First-principles data

| compound | symmetry | functional | energy spacing of the two uppermost valence bands [eV] |
|---|---|---|---|
| Cl5RbZr | C2/c | r²SCAN+rVV10 | 0.00 |
| C2K2O6Pt | C2/m | DFT-r2SCAN | 0.54 |
| InLa5Te8 | I-4 | r²SCAN+rVV10 | 0.74 |
| Cl6GaK2Y | R3 | r²SCAN+rVV10 | 1.57 |
| monoclinic C2Ca-III | - | DFT-r2SCAN | 0.12 |
| C5H5O3N | P-1 | r²SCAN+rVV10 | 0.03 |
| CsO4Rb2V | Pmn21 | DFT-r2SCAN | 0.00 |
| Cs2F12NaRh3 | R-3m | DFT-r2SCAN | 0.00 |
| C12H14N4O4 | P-1 | r²SCAN+rVV10 | 0.10 |
| Tl3(HSeO4)(SeO4) | Cm | DFT-r2SCAN | 0.24 |
| Au2CdF8 | P4/mcc | DFT-r2SCAN | 0.00 |
| CuLuS2SeSr | Cmcm | DFT-r2SCAN | 0.01 |
| C13H14N3O4P | C2 | r²SCAN+rVV10 | 0.00 |
| C17H11Cl2N3Zn | P-1 | r²SCAN+rVV10 | 0.24 |
| BiGaO3 | R-3 | r²SCAN+rVV10 | 0.41 |
| Ca3DySb3 | Cc | r²SCAN+rVV10 | 0.00 |